Simulation summary

HSE06 ΔSCF on r2SCAN geometries predicts that a Ta(Hf)-Sr(Hf) pair in monoclinic HfO2 in P2_1/c (charge -1, atom: Sr with 7 O at 2.28 to 2.46 Å, part of the defect) (remark: such values missed their lab check, which had only other elements) has a Sr 3d BE shift referenced to the strontium-on-hafnium defect with charge -2 of 0.33 eV. PBEsol ΔSCF on r2SCAN geometries gives Sr on La's site next to interstitial H in hexagonal La2O3 in P-3m1 (charge 0, atom: Sr with 7 O at 2.35 to 2.97 Å and 1 H at 2.36 Å, part of the defect) (remark: such values missed their lab check, which had only other elements) a Sr 3d BE shift referenced to the strontium-on-lanthanum defect with charge -1 of 0.10 eV.